Simulation summary

- one CH4 molecule on free-standing graphene with a six-atom hole (one ring) whose 6 rim atoms are replaced by O, at the transition state for passing through: r²SCAN+rVV10 guest harmonic frequency ω (13th highest mode, fixed sheet) 154 cm-1, imaginary wavenumber along the reaction path (frozen sheet) 141 cm-1
- one NH₃ on free-standing 1L h-BN with a ring hexavacancy (6 edge atoms, one H each), at the TS for diffusion through the layer: r²SCAN+rVV10 (remark: the gas bonds to the opening on its way, and may stay there; the molecule can also react with the sheet) guest harmonic frequency ω (7th highest mode, fixed sheet) 440 cm-1, guest harmonic frequency ω (8th highest mode, fixed sheet) 321 cm-1, guest harmonic frequency ω (9th highest mode, fixed sheet) 313 cm-1, guest harmonic frequency ω (10th highest mode, fixed sheet) 263 cm-1, guest harmonic frequency ω (11th highest mode, fixed sheet) 235 cm-1, imaginary wavenumber along the reaction path (frozen sheet) 105 cm-1